Calculated properties

| formula | symmetry | functional | result |
|---|---|---|---|
| ordered V₂Te₀.₂₅Se₀.₇₅ | I4mm | HSE06+D3(BJ) | N(E) within ~0.4 eV of EF 0.533 states/eV per atom; mixing energy relative to V₂Se and V₂Te in the P4/nmm structure 12.55 meV atom⁻¹ |
| B7N6P | R3m | rSCAN | N(E) within ~0.4 eV of EF 0.055 states/eV per atom |